DFT results

## In-Ga-Zn oxide (amorphous, 3:1:2 metal atomic ratio), In atom (bonded to 5 O at 2.08 to 2.31 Å), defect-free, quenched sample 6
r²SCAN results
remark: such values missed their lab check, which had only other elements; a learned potential made the glass
¹¹⁵In nuclear quadrupole coupling constant (C_Q): 218 MHz
η<sub>Q</sub>: 0.68